According to HSE06, NbRuCu4 (#216) (remark: without LO-TO splitting) has a highest Γ-point phonon frequency of 385 cm^-1.

According to PBEsol, Ag2CuAu9 (#12) (+1.5% (100) biaxial strain, out-of-plane dimension fixed) has a near-Fermi-level density of states (DOS, window half-width ≈ 0.4 eV) of 0.275 states/eV per atom, a strain energy of 7.778 meV per atom and a half-trace of the in-plane stress tensor (compression negative) of 4.800 GPa.

According to HSE06, LaVS4 (I41/a) has a computed E_gap of 1.64 eV.

According to MACE-MPA-0 (machine-learned potential), HfZr2CrC4 (#1) (ordered P1 structure) has a G_VRH of 144.4 GPa, a polycrystalline Young's modulus (Hill) of 352.9 GPa, a highest zone-center phonon frequency of the computed cell of 699.2 cm^-1, a ΔE vs. C2/m order of 8.409 meV per atom, a ν_VRH of 0.222 and a polycrystalline longitudinal elastic wave velocity v_l of 7.145 km/s.

At the r2SCAN level, Cd2EuSb2 (#164) shows a V/N of 29.9 Å³/atom.

According to r2SCAN, Pt3CuGe6 (#166) (+1% uniaxial strain parallel to [0001]) has an average strain perpendicular to the loading direction of -0.336 %.

At the HSE03 level, MgHf2B6 (#191) shows a computed E_gap of 0.00 eV.

At the HSE06+D3(BJ) level, As2Se5 (C2/m) (on the lattice of As2Te5) shows a near-Fermi-level density of states (DOS, window half-width ≈ 0.2 eV) of 0.184 states/eV per atom.